Computed values

crystal & symmetry & theory & electron band mass [mₑ] \\
\hline
MgCdSn2O6 & R3 & DFT-LDA & 0.24 \\